CoAu2Cu in C2/m, at 3 GPa by GGA-PBEsol → magnetic moment 0.42 μB/atom
NbW$_{2}$TiO$_{8}$ in P2/m by GGA-PBE (remark: doubtful: it includes the strain energy of another functional's geometry) → ΔH$_{f}$ -2.30 eV per atom
SnZn$_{2}$SiO$_{6}$ in R3, (0001) in-plane biaxial strain of +2% by GGA-PBE → harmonic average of the effective mass of holes over crystal directions 2.708 m_0, energy difference ΔE with respect to the unstrained lattice 9.553 meV per atom, average in-plane stress (tensile positive) 7.330 GPa
TiSi3O8 in P3 by SevenNet-0+D3(BJ) (machine-learned potential) → ΔH$_{f}$ -2.86 eV per atom